Computed values

bare TiN(100) compared with a-Si3N4 terminated by 4.3 NH2 and 4.3 NH groups per nm², initial uptake of RuO4 after the inhibitor pyridine (100 Pa; a full layer wherever it stays), precursor partial pressure 10 Pa by transition-state theory on rev-vdW-DF2//r2SCAN+rVV10 (no better than guessing on published processes) (remark: this method missed its lab check on sticking probabilities; first steps on ideal surfaces, not a film's selectivity; one patch of a glass that a learned potential made; the limits are for a further step that takes 1 s or no time; the slab has a lower form; this approach missed its lab check on selectivity; uptake on TiN(100) may be too high) → lower limit of log10 of the uptake rate on TiN(100) over that on Si3N4 at 350 °C 7.8, log10(r_TiN(100)/r_Si3N4) upper bound (350 °C) 10.1